DFT results

clean (2 × 1) Si(001) surface, band of the bend of SiH bonded to three Si (2 modes per cell) at the reacting site after the step Ge2H6(g) → Ge2H5* + H* (at neighbouring atoms of two dimers in one row (bare Si and bare Si)), slab model with a cell area of 2.4 nm² by PBEsol (remark: not checked against measurements; the product may have lower forms; rough, from few k-points) -> IR intensity per cell summed over both in-plane directions 480 km/mol